At the r2SCAN+rVV10 level, Bi3SbS6 (P21) shows a mass density of 6.11 g/cm^3, a decomposition energy ΔEd (compound minus competing phases) of 75 meV atom⁻¹ and a cohesive energy of 3.23 eV/atom. According to DFT-r2SCAN, hexagonal FeAl3N4 (P6_3mc, no. 186) has a mass density of 3.73 g/cm^3, a decomposition energy ΔEd (compound minus competing phases) of 74 meV atom⁻¹ and a cohesive energy of 5.51 eV/atom. At the DFT-r2SCAN level, tetragonal Sr2GaNbO6 (I4/m, no. 87) shows a mass density of 5.88 g/cm^3, a decomposition energy ΔEd (compound minus competing phases) of -28 meV atom⁻¹ and a cohesive energy of 5.97 eV/atom. At the DFT-r2SCAN level, NiAs-type AlAs (P63/mmc) shows a mass density of 4.68 g/cm^3, a decomposition energy ΔEd (compound minus competing phases) of 318 meV atom⁻¹, a cohesive energy of 3.54 eV/atom and a total density of states (TDOS) at EF of 0.14 per eV per atom. In the lab, AlAs (F-43m) shows a density of 3.72 g/cm³. In the lab, AlAs (zincblende, F-43m) shows a cohesive energy of 774 kJ/mol (298 K, atomization enthalpy from thermochemical data).